hafnon (HfSiO4), Zn-on-Hf substitution, N↑ − N↓ equivalent to 0 μB at q = 0 and 1 μB at q = -1, higher-lying local minimum at q = -1 / HSE06 (remark: a lower electronic state was found; one charge is never the lowest (negative U); one vibration describes it poorly; such barriers missed their lab check, and real ones can be far lower) / classical capture barrier from the configuration-coordinate curves (hole capture at charge -1) 0.45 eV
gaseous GeCl3(hfac), name: trichloro(hexafluoroacetylacetonato)germane / ωB97M-V without VV10//ωB97X-D3(BJ) (remark: not checked against measurements) / mean static electronic polarizability 20.9 Å³